Pb2ScSbO6 (P4/mmm), at 4 GPa by CHGNet 0.3.0 (machine-learned potential) -> cell volume per atom 13 Å^3/atom